Task: estimate the r2SCAN result for substitutional indium on the titanium site (In_Ti) (site 2 of 2) in titanium orthosilicate (TiSiO₄) in P2 (substituted fraction x = 1/6).
Answer: total magnetic moment per cell 1 Bohr magnetons and largest atomic spin magnetic moment 0.138 Bohr magnetons

Q: What does PBE give for Fe substituting for Co in CoB in Pnma (6.25% Fe) (remark: doubtful)?
A: The density of electronic states g(E) within roughly 0.4 eV on either side of the Fermi level is 0.380 states/eV per atom.

Q: What does optB88-vdW give for Ti₄C₂TeSe₃ in Amm2?
A: The ΔEf is -0.72 eV/atom.

Task: estimate the PBE result for Sc2GaAlO6 in R3.
Answer: computed widest DOS gap near the Fermi level EF 4.285 eV and computed occupied-unoccupied gap 4.285 eV